At the LDA+U level, PrZnSbO (space group P4/nmm) shows a highest spin moment of any atom of 1.925 μB.

At the PBEsol level, Al substituting for Zn (next to 3 In and 6 La) in LaZnIn (space group P31m) (1 in 9) shows a substitutional energy of 0.0 eV.